{"formula": "amorphous phase of In-Ga-Zn-O with 10:1:1 cation stoichiometry", "case": "O atom (bonded to 2 In and 1 Ga; 3.94 Å from the defect) at an O vacancy (charge +2; the missing O was bonded to 4 In; nearest metals In at 2.2 Å, In at 2.4 Å, In at 2.7 Å, In at 2.8 Å and In at 3.5 Å)", "xc": "r²SCAN", "remark": "such values missed their lab check; a learned potential made the glass", "¹⁷O quadrupole coupling C_Q (eQV_zz/h) [MHz]": 5.29, "quadrupole asymmetry parameter η": 0.35}
{"formula": "Pca2₁ Hf0.5Zr0.5O2 with 12.5% Ti on the cation sites", "case": "film orientation (111), biaxial strain 0%, one Hf14Zr14Ti4O64 SQS, switching path: uniform, via tetragonal", "xc": "r²SCAN", "remark": "not checked against measurements; the tetragonal structure is distorted", "energy of the switched state relative to the initial state, with the dopant sites unchanged [meV per formula unit]": 4.9, "c-axis spontaneous polarization, half the polarization change on switching [μC cm⁻²]": 49.1}